* TlHoGeBr6 (space group P312): r2SCAN+rVV10 energy separation between the two highest valence bands 0.99 eV